Calculations on Bi1 Cl4 Te2 in P-1, triclinic with HSE06+D3 yield a V/N of 34.2 Å³ per atom.
Calculations on Co1 Cr1 O6 Tl1 in P312, trigonal with DFT-r2SCAN yield a V/N of 10.8 Å³ per atom.
With PET-OMat-S (machine-learned potential), we obtain for Ni1 Pd1 S4 Sr2 in C2/m, monoclinic a V/N of 22.8 Å³ per atom.
Calculations on PbSi5Ge6 in C222 with DFT-PBEsol yield a V/N of 22.8 Å³ per atom.
With PET-OMat-S (machine-learned potential), we obtain for CsUAuS3 in Cmcm a V/N of 28.2 Å³ per atom.
With DFT-PBEsol, we obtain for Mo1 Si1 Zr1 in Pnma, orthorhombic (biaxial ε∥ = +2%, (100) plane) a V/N of 16.9 Å³ per atom.
With r2SCAN+rVV10, we obtain for Pb2Hg2SSe3 in R3m a V/N of 32.2 Å³ per atom.
With DFT (LDA), we obtain for Ni1 Pt2 Zr1 in I4/mmm, tetragonal a V/N of 14.7 Å³ per atom.
Calculations on Al1 Cd1 Ga1 Se3 Te1 in P1, triclinic with PET-MAD-S 1.6 (machine-learned potential) yield a V/N of 27.8 Å³ per atom.
Calculations on Cd1 Hg1 Te4 Zn2 in Pm, monoclinic (biaxial ε∥ = -2.4%, (001) plane) with DFT-r2SCAN yield a V/N of 31.1 Å³ per atom.
With rev-vdW-DF2, we obtain for Al5 Ga1 N5 Sb1 in P3m1, trigonal (biaxial ε∥ = +0.75%, (0001) plane) a V/N of 13.4 Å³ per atom.
Calculations on BaBiF6 in R-3m (at 8 GPa) with PET-OMat-S (machine-learned potential) yield a V/N of 15.2 Å³ per atom.
With DFT-PBEsol, we obtain for Pb1 Zr1 in Cmcm, orthorhombic a V/N of 24.1 Å³ per atom.
With WC, we obtain for HgZn3S3Se in P3m1 a V/N of 21.7 Å³ per atom.
With PET-OMAD-S (machine-learned potential), we obtain for Pd2InPb3 in Fmm2 a V/N of 22.2 Å³ per atom.
Calculations on Ca2 Hf1 O6 Ti1 in P4/mcc, tetragonal with DFT-r2SCAN yield a V/N of 12.1 Å³ per atom.